Formula & System & Functional & Remark & Quadrupole coupling C_Q of ⁷¹Ga [MHz] \\
\hline
low-density amorphous structure of InGaZnO$_{4}$ at 5.24 grams per cubic centimetre & Ga atom (bonded to 4 O and 1 H; to 4 O without the defect; 1.79 Å from the defect) at interstitial H (charge -1; as H on metal; nearest metals Ga at 1.6 Å, Ga at 1.8 Å, Ga at 2.6 Å, Zn at 2.7 Å and Zn at 3.4 Å) & HSE06 on r²SCAN geometries & such values missed their lab check; a learned potential made the glass; usually not the lowest form at this charge & 11.9 \\